Computed values

rev-vdW-DF2 predicts that an adlayer of atomic Cl on Si-terminated HfSi(210) (axes b < c < a) (1.07 nm² cell) (remark: not checked against measurements) has an average formation energy per adsorbate with respect to Cl2 gas, 0.9 adsorbates/nm² of -2.62 eV, an average formation energy per adsorbate with respect to Cl2 gas, 3.7 adsorbates/nm² of -2.55 eV, an average formation energy per adsorbate with respect to Cl2 gas, 5.6 adsorbates/nm² of -2.39 eV and an average formation energy per adsorbate with respect to Cl2 gas, 7.5 adsorbates/nm² of -2.28 eV.
RPBE//rev-vdW-DF2 predicts that a layer of adsorbed C2H5C5H4 on a Ru(10-11) slab (slab area 0.93 × 10⁻¹⁴ cm² per cell) (remark: not checked against measurements; a forced packing, past saturation) has a mean energy of formation per adsorbate from CH4(g) and H2(g) at 4.3 per nm² of 8.67 eV.